DD-PBE0 on HSE06 geometries gives an interstitial Cu atom (Cu_i) in monoclinic HfO2 (charge +2, spin 1/2, about Ci symmetry, nucleus: Hf with 7 O at 2.04 to 2.20 Å, 2.96 Å from the atom with the most spin, mean of 2 alike) (remark: hardly checked against measurements for such a metal; the isotropic part lacks core polarization) an isotropic ¹⁷⁷Hf hyperfine coupling a of -3.74 MHz and an axial ¹⁷⁷Hf hyperfine coupling b (A∥ = a + 2b) of 0.15 MHz.